First-principles data

ordered Sn0.25Si0.75O2 (C2, #5)
functional: rigid-ion Morse (force field)
volume: 14.8 Å³/atom

ordered Ge0.25Si0.75 (R3m, #160), under 3 GPa pressure
functional: GW (G₀W₀@PBE)
calculated smallest direct gap: 1.886 eV

stannic oxide (P3221, #154)
functional: WC
remark: doubtful: it includes the strain energy of another functional's geometry
energy relative to the Fd-3m structure: -120.4 meV/atom

Ru3Ni3P4 (Pmm2, #25), -1.6% uniaxial strain parallel to [001]
functional: MACE-MPA-0 (machine-learned potential)
volume: 12.8 Å³/atom

ThAu (Cmcm)
functional: LDA+SOC
density of states within about 0.2 eV of the Fermi level: 1.078 states/eV per atom
mean Fermi velocity: 2.958 10⁵ m/s

H2FeO2, atomically thin sheet
functional: LDA
largest spin moment on one atom: 3.580 μB

TaWMo2Se8 (Pmm2, #25), +1% (010) biaxial strain
functional: PBE+D3(BJ)
volume: 20.4 Å³/atom

CrWN2 (P-6m2, #187)
functional: revPBE
remark: doubtful: it includes the strain energy of another functional's geometry
energy relative to the P-62m order: 64.26 meV/atom